Computed values

an O vacancy near the interface of amorphous SiO2 on monolayer MoS2 (3.5 Å into the amorphous SiO2 from interface 2, at a site bonded to 2 Si) was studied in r2SCAN+rVV10 (remark: one site in one model; shallow levels aren't counted; includes a wider rearrangement of the stack), where its energetically favoured charge state with the Fermi level at the valence-band maximum of single-layer MoS2 equals 2 e and its equilibrium charge state (E_F at the 1L-MoS2 CBM) equals 0.00 e.